{"formula": "wurtzite ZnO with Ga on 12.5% of the cation sites and compensating vacancies on 6.25% of the cation sites", "case": "stress-free, one quasi-random Zn39Ga6O48 cell", "xc": "r2SCAN+rVV10", "average Born dynamical charge of Zn transverse to the c axis [e]": 2.07, "average Born effective charge of Zn along the c axis [e]": 2.12, "average Born dynamical charge of Ga transverse to the c axis [e]": 2.74, "average Born effective charge of Ga along the c axis [e]": 2.89, "average Born dynamical charge of O transverse to the c axis [e]": -2.02, "average Born effective charge of O along the c axis [e]": -2.08}